{"compound": "tetragonal Sn(110)/perovskite Ti3AlN(100) interface", "method": "r²SCAN+rVV10", "interfacial work of separation [J/m²]": 2.05, "shortest nearest-neighbour distance across the interface [Å]": 2.65, "ΔΦ (Sn relative to Ti3AlN) [eV]": 0.423}
{"compound": "amorphous Sr0.7Si0.3O1.3 on a 4H-SiC substrate", "method": "r²SCAN with hybrid band edges", "remark": "a learned potential made the glass; this method failed a lab check: barrier for electrons", "conduction band discontinuity (Sr0.7Si0.3O1.3 relative to 4H-SiC) [eV]": 0.612}
{"compound": "hexagonal MoTe2(0001) with an orthorhombic MgTe2O5(010) overlayer", "method": "r²SCAN+rVV10 with HSE06 band edges", "valence band step from MoTe2 to MgTe2O5 [eV]": -1.03, "conduction band step from MoTe2 to MgTe2O5 [eV]": 1.04}
{"compound": "defect chalcopyrite ZnIn2Se4(100) with an orthorhombic Sr3Sn2O7(100) overlayer", "method": "r²SCAN+rVV10 with HSE06 band edges", "valence band step from ZnIn2Se4 to Sr3Sn2O7 [eV]": 0.456, "conduction band step from ZnIn2Se4 to Sr3Sn2O7 [eV]": 2.77}
{"compound": "rhombohedral YOF(0001) with a tetragonal CuAlS2(101) overlayer", "method": "r²SCAN+rVV10 with HSE06 band edges", "valence band step from YOF to CuAlS2 [eV]": 2.60, "conduction band step from YOF to CuAlS2 [eV]": -0.919}
{"compound": "Fm-3m Ir2P(100) on Pm-3m BaNbO3(100)", "method": "r²SCAN+rVV10", "interfacial work of separation [J/m²]": 4.49, "shortest nearest-neighbour distance across the interface [Å]": 2.18, "ΔΦ (Ir2P relative to BaNbO3) [eV]": 2.86}
{"compound": "CuAu-I-type MnPt(110)/rhombohedral RbHoSe2(10-14) interface, fit 2", "method": "r²SCAN+rVV10", "remark": "this method failed a lab check: work of separation", "interfacial work of separation [J/m²]": 1.15}
{"compound": "interface between RuAl(110) and polar orthorhombic hafnia-structured HfO2(100)", "method": "r²SCAN+rVV10", "remark": "this method failed a lab check: a work of adhesion's change between two substrates", "interfacial work of separation [J/m²]": 1.70, "work of adhesion W_ad (at most 2γ_metal) [J/m²]": 1.70, "equilibrium contact angle [deg]": 112}
{"compound": "tetragonal InGaP2(100) [zincblende (110)] with a cubic Ca3BiN(110) overlayer", "method": "r²SCAN+rVV10 with HSE06 band edges", "valence band step from InGaP2 to Ca3BiN [eV]": 0.717, "conduction band step from InGaP2 to Ca3BiN [eV]": -0.355}
{"compound": "B1 MgO(100)/orthorhombic perovskite BaPbO3(121) interface", "method": "r²SCAN+rVV10", "interfacial work of separation [J/m²]": 0.775, "shortest nearest-neighbour distance across the interface [Å]": 2.07, "interface dipole [eV]": -0.777}
{"compound": "PbTiO3–Pb0.5Sr0.5TiO3 heterointerface, strained to SrTiO3 (001)", "method": "a dielectric-dependent hybrid + spin-orbit coupling", "valence band step from Pb0.5Sr0.5TiO3 to PbTiO3 [eV]": 0.0519, "computed E_g(PbTiO3) [eV]": 2.41, "computed E_g(Pb0.5Sr0.5TiO3) [eV]": 2.54}
{"compound": "trirutile ZnSb2O6(100) with a tetragonal HgCdTe2(001) [zincblende (100)] overlayer", "method": "r²SCAN+rVV10 with HSE06 band edges", "valence band step from ZnSb2O6 to HgCdTe2 [eV]": 3.37, "conduction band step from ZnSb2O6 to HgCdTe2 [eV]": 0.986}
{"compound": "rhombohedral ZnTiO3(0001)/rhombohedral CaCO3(0001) interface", "method": "r²SCAN+rVV10", "interfacial work of separation [J/m²]": 1.24, "shortest nearest-neighbour distance across the interface [Å]": 2.08, "interface dipole [eV]": 1.73}
{"compound": "hexagonal Hf3Al3C5(0001)/cubic TiN(100) interface, fit 2", "method": "r²SCAN+rVV10", "interfacial work of separation [J/m²]": 2.16, "shortest nearest-neighbour distance across the interface [Å]": 1.93, "ΔΦ (Hf3Al3C5 relative to TiN) [eV]": -0.00241}
{"compound": "trigonal CaMg2N2(10-11)/tetragonal CuInS2(101) interface", "method": "r²SCAN+rVV10", "interfacial work of separation [J/m²]": 0.857, "shortest nearest-neighbour distance across the interface [Å]": 1.88, "interface dipole [eV]": -1.63}
{"compound": "hexagonal TaS2(0001)/rhombohedral RbPrSe2(0001) interface", "method": "r²SCAN+rVV10", "shortest nearest-neighbour distance across the interface [Å]": 3.24, "interface dipole [eV]": 3.90}